Simulation summary

| Formula | Case | Functional | Remark | Result |
|---|---|---|---|---|
| pristine W(110) surface | etch step CF4(g) → CF2 (on 1 W) + 2 F (each on 1 W) (CF4 breaking its C-F bond), 1.13 nm² cell | transition-state theory on rev-vdW-DF2//r2SCAN+rVV10 | not checked against measurements | log10 of the rate in s⁻¹ at which a free site reacts over the barrier with the gas at 1 Torr, 25 °C -12.9; log10 of the rate in s⁻¹ at which a free site reacts over the barrier with the gas at 1 Torr, 250 °C -5.7; log10 of the rate in s⁻¹ at which a free site reacts over the barrier with the gas at 1 Torr, 600 °C -1.6; log10 of the first-order rate constant in s⁻¹ for reaction of the adsorbed reactant at 25 °C -4.8 |
| O vacancy near the interface of orthorhombic HfO2(100) on amorphous Al2O3 | 5.9 Å into the orthorhombic HfO2 from interface 1, at a site bonded to 3 Hf | HSE06 | one site in one model; this method missed its lab check | isotropic part of the 177Hf hyperfine tensor at the atom with the largest spin, charge state +1 158.0 MHz |
| Na adatom on Ru(0001) | - | RPBE | the same calculation in r2SCAN+rVV10 missed its lab check on metal adatoms | energy of adsorption from the free atom (negative for stable adsorption) -2.104 eV |
| c-boron nitride | point defect Mn_B, charge +1, spin 1/2, about D2d symmetry, nucleus: Mn with 4 N at 1.75 Å, part of the defect and with the most spin | r2SCAN on HSE06 geometries | - | spin-up minus spin-down electron count in the atom's Voronoi cell 0.979 electrons |